Calculated properties

Crystal & Case & Method & Remark & Result \\
\hline
a free-standing (101) film of 6 cation layers cut from tetragonal (P42/nmc) HfO2 & indexed on a 3.6 × 3.6 × 5.2 Å cell, bare, doped with 1 Al for Hf and 1 interstitial H per 45 Å² cell, dopants in the second cation layer & r2SCAN on r2SCAN+rVV10 geometries & not checked against measurements; the doped film is only metastable & reaction energy for Al doping that consumes corundum and H$_2$O and yields monoclinic HfO$_2$ 0.622 eV per Al; ΔE$_{vac}$(doped) − ΔE$_{vac}$(undoped) with ΔE$_{vac}$ taken as dopant-side face minus far face -0.22 eV \\
M-phase (P21/c) ZrO$_2$ (-111) film with 6 layers of metal ions and vacuum on both sides & bare slab, 2 Al_Zr + 1 V_O per 44 Å² cell, Al in the middle layers & LDA on r2SCAN+rVV10 geometries & not checked against measurements; the doped film is only metastable & solution energy relative to corundum and monoclinic ZrO$_2$ 1.585 eV per Al; doping-induced change in vacuum-level offset (absolute value) 0.05 eV \\